First-principles data

## RuGe2, (111) film, about 14 Å thick, with Si for the outermost Ge
DFT (LDA) results
average DOS within approximately ±0.2 eV of the Fermi level: 0.682 states/eV per atom

## hexagonal LiTlGe (space group P6₃mc)
DFT-PBEsol results
average DOS within approximately ±0.2 eV of the Fermi level: 0.177 states/eV per atom
G_VRH: 19.96 GPa
isotropic Young's modulus in the Voigt–Reuss–Hill (VRH) scheme: 51.86 GPa
elastic stiffness constant C11: 75.55 GPa
elastic stiffness constant C12: 41.83 GPa
elastic stiffness constant C13: 19.54 GPa

## tetragonal SeS (space group P4/mmm)
PW91 results
average DOS within approximately ±0.2 eV of the Fermi level: 0.480 states/eV per atom
average Fermi velocity: 14.46 10⁵ m/s

## tetragonal AuNiSn(0 0 1) (space group I4/mmm), thickness t = 6.3 Å
DFT-PBEsol results
average DOS within approximately ±0.2 eV of the Fermi level: 0.768 states/eV per atom